DFT results

tetragonal CsNaPd₄As₄ in P4/mmm, no. 123 was studied in r2SCAN, where its density equals 6.53 g/cm³, its energy above competing phases equals 54 meV/atom, its cohesive energy equals 3.44 eV/atom and its states at Fermi level equals 0.50 per eV per atom. Within r2SCAN+rVV10, orthorhombic RaNi₂Si₂ in Cmcm, no. 63 is found to have a density of 6.53 g/cm³, an energy above competing phases of -35 meV/atom, a cohesive energy of 4.75 eV/atom and a states at Fermi level of 0.31 per eV per atom. Within r2SCAN, tetragonal Fe₂TlP₂ in I4/mmm, no. 139 is found to have a density of 6.46 g/cm³, a cohesive energy of 3.82 eV/atom and a states at Fermi level of 0.381 per eV per atom. corundum-type dirhodium trioxide was studied in r2SCAN, where its density equals 7.97 g/cm³, its energy above competing phases equals 7 meV/atom and its cohesive energy equals 4.77 eV/atom. In experiments on it, the density is 8.2 g/cm³ (hexagonal, 298 K). C15 NaPt₂ in Fd3̄m, no. 227 was studied in PBE, where its density equals 12.61 g/cm³, its energy above competing phases equals -221 meV/atom, its cohesive energy equals 4.41 eV/atom and its states at Fermi level equals 0.37 per eV per atom. Within r2SCAN, tetragonal K₄OBr₂ in I4/mmm, no. 139 is found to have a density of 2.52 g/cm³, an energy above competing phases of -1 meV/atom and a cohesive energy of 2.92 eV/atom. hexagonal europium disilicide in P6/mmm, no. 191 was studied in r2SCAN, where its density equals 5.65 g/cm³, its energy above competing phases equals 42 meV/atom, its cohesive energy equals 4.37 eV/atom and its states at Fermi level equals 0.49 per eV per atom. As measured, EuSi2 (tetragonal, I41/amd) has a density of 5.5 g/cm³ (theoretical density). tetragonal calcium silicon nitride in I4̄2d, no. 122 was studied in r2SCAN, where its density equals 3.33 g/cm³, its energy above competing phases equals -50 meV/atom and its cohesive energy equals 5.51 eV/atom.